* Ti5Ru4Zn (101) surface (P4/mmm), thickness t = 9.0 Å: r2SCAN+rVV10 (remark: doubtful: it includes the strain energy of another functional's geometry) γ_surf 3.15 J/m^2
* Fe2Ir (C2/m), (100) surface, 4.2 Å film: BEEF-vdW (remark: doubtful: it includes the strain energy of another functional's geometry) γ_surf 2.61 J/m^2